With r²SCAN, we obtain for Y6In2O (space group Fm-3m, cubic) a density of states within about 0.4 eV of the Fermi level of 0.869 states/eV per atom.
With r²SCAN, we obtain for Nb substituting for Ta in a sheet of Ta2CS2 (1 in 14) a density of states within about 0.4 eV of the Fermi level of 0.256 states/eV per atom.
Calculations on Zn substituting for Au (site 3 of 3) in Ca2Au4Ga3Sn (space group C222) (1 in 12) with BEEF-vdW yield a density of states within about 0.4 eV of the Fermi level of 0.411 states/eV per atom.
With GGA-PBEsol, we obtain for BaIrNiCu (space group R3m, rhombohedral) a density of states within about 0.4 eV of the Fermi level of 0.853 states/eV per atom.
Calculations on a neutral In-on-Ta antisite in TaFe4In (space group F-43m, cubic) (24-site supercell) with MS-B86bl yield a density of states within about 0.4 eV of the Fermi level of 0.634 states/eV per atom, a spin polarisation near the Fermi level of -8.75 %, a net spin moment of the cell of 30.64 μB and a largest spin moment on one atom of 2.079 μB.
With GGA-PBEsol, we obtain for a Cu-for-Fe substitution in FeAl (space group Pm-3m, cubic) (1-in-16 replacement) a density of states within about 0.4 eV of the Fermi level of 1.073 states/eV per atom, a spin polarisation near the Fermi level of -52.92 %, a net spin moment of the cell of 9.524 μB and a largest spin moment on one atom of 1.434 μB.
With r2SCAN+rVV10, we obtain for a neutral Ni monovacancy (site 1 of 4) in Hf2Ni9Sn (space group P4/mmm, tetragonal) (48-site supercell) a density of states within about 0.4 eV of the Fermi level of 0.363 states/eV per atom.
Calculations on ZrMnZn2Cu2 (space group Imm2, orthorhombic) with GGA-PBEsol yield a density of states within about 0.4 eV of the Fermi level of 0.708 states/eV per atom, a spin polarisation near the Fermi level of -73.33 %, a largest spin moment on one atom of 3.217 μB, a magnetocrystalline anisotropy (positive for an easy axis) of 0.000 meV/atom, a magnetocrystalline anisotropy per volume (positive for an easy axis) of -0.003 MJ/m³ and an orbital moment of the most magnetic element of 0.018 μB.
Calculations on BaPbTa2O6 (space group P4/mmm) with LDA yield a density of states within about 0.4 eV of the Fermi level of 0.339 states/eV per atom.
Calculations on Y2Pt (space group Pnma) with r²SCAN yield a density of states within about 0.4 eV of the Fermi level of 0.889 states/eV per atom.
Calculations on neutral interstitial O in Sr3Ni3Ga4 (space group R3m, rhombohedral) (30-site supercell) with GGA-PBEsol (remark: doubtful: the average over energy may be far from the value at the Fermi level itself, and can even change the other way) yield a density of states within about 0.4 eV of the Fermi level of 0.504 states/eV per atom.
With optB88-vdW, we obtain for a neutral Ta monovacancy in TaMo4Si3 (space group C2/c, monoclinic) (32-site supercell) a density of states within about 0.4 eV of the Fermi level of 0.626 states/eV per atom.